Calculated properties

Formula & System & Theory & Remark & F-Si distance at the transition state (a bond that the reaction forms) [Å] & Si-N distance at the transition state (a bond that the reaction breaks) [Å] & Lower bound on the transition state's imaginary frequency [cm-1] \\
\hline
amorphous Si3N4 film surface with NH2 and NH site densities of 4.3 and 4.3 nm⁻², respectively & reaction MoOF4 → MoOF3* + F*, A = 1.16 nm² per cell & r2SCAN+rVV10 & one patch of a glass that a learned potential made; the slab has a lower form & 1.83 & 2.27 & 175 \\